perovskite KNiF3(2 1 0) (Pm-3m, #221), terminated by a half layer of KF over NiF2, from the bulk band edges
functional: r²SCAN+U
ionization potential: 6.60 eV

CaSb2F8(2 0 -1) (C2/m, #12), terminated by F over F and 2 F, from the bulk band edges
functional: r²SCAN+rVV10
ionization potential: 8.01 eV